With DFT (PBEsol), we obtain for tetragonal Co2CuTi3 (space group P4/mmm, no. 123) a density of states within about 0.2 eV of the Fermi energy of 1.198 states/eV per atom, a spin polarisation in the vicinity of the Fermi level of 2.81 % and a maximum site-projected spin moment of 0.402 μ_B.

When LiZnP (antifluorite type, F-43m) at ambient pressure is measured, a = 5.78 Å. Calculations on Nowotny–Juza lithium zinc phosphide (at 6 GPa) with DFT (r2SCAN) yield a unit-cell parameter a of 5.563 Å, a theoretical density of 3.985 g/cc, a mean nearest-neighbor separation of 2.409 Å, a shortest bond length from Li to its first coordination sphere of 2.409 Å, a longest Li–neighbour distance in the first coordination sphere of 2.409 Å and a change in cell volume of -7.159 %.

Calculations on tetragonal PbTa3 (space group P4/mmm, no. 123) with GAM yield a minimum optical phonon frequency ω_min at the Γ point (imaginary modes negative) of 117.8 cm-1.

Calculations on monoclinic AsSeZr (space group C2/m, no. 12) with rSCAN yield a density of states within about 0.4 eV of the Fermi energy of 0.189 states/eV per atom.